Simulation summary

r²SCAN gives PdNi2Ge4 (R-3m, rhombohedral) a density of states within about 0.4 eV of the Fermi level of 0.330 states/eV per atom. PBEsol predicts that Ti6NbMoCo4 (I4/mmm, tetragonal) has a density of states within about 0.4 eV of the Fermi level of 1.025 states/eV per atom, a shear modulus (Hill average) of 52.27 GPa, a Young's modulus (Hill average) of 143.2 GPa, a highest zone-centre vibration of the computed cell of 329.6 cm⁻¹, an energy of mixing from Ti3MoCo2 and Ti3NbCo2 in the P4/mmm structure of 11.65 meV/atom and a Poisson's ratio (Hill average) of 0.370.